Computed values

formula & symmetry & system & theory & result \\
\hline
AgAl$_{5}$ & C2/m, #12 & (100)-oriented surface, 21.0 Å thick film & GGA-PBEsol & surface energy per unit area 1.0 J m⁻² \\
Hf$_{2}$ZrTiO$_{8}$ & I-42m, #121 & neutral oxygen monovacancy (3-fold site), 24-atom cell, chemical potentials of the pure elements & GGA-PBEsol & formation energy E$_{f}$ 6.0 eV \\
HfSnS$_{4}$ & I4$_{1}$/a, #88 & (110)-oriented surface, 4.4 Å thick film & WC & conduction band minimum below the vacuum level 4.6 eV \\
rock-salt ZrN & Fm-3m & (001) surface, 18.2 Å film & PET-OMat-S (machine-learned potential) & surface energy per unit area 1.2 J m⁻² \\
TiWC$_{2}$ & R-3m, #166 & (11-20)-oriented surface, 9.1 Å thick film & GGA-PBE & electron work function 4.2 eV \\
ordered Hf$_{0.5}$Zr$_{0.5}$S$_{2}$ & P2/m, #10 & - & HSE06@PBE & calculated minimum direct energy gap 1.821 eV \\
Sc2Ga2SiO8 & C2/m & - & r2SCAN meta-GGA & calculated widest gap in the density of states around E$_{F}$ 4.046 eV; calculated E$_{LUMO}$ − E$_{HOMO}$ 4.046 eV \\
Sr$_{2}$TiNbO$_{6}$ & P4/mmm, #123 & - & GGA-PBEsol & density of states N(E) averaged over approximately E$_{F}$ ± 0.4 eV 0.199 states/eV per atom \\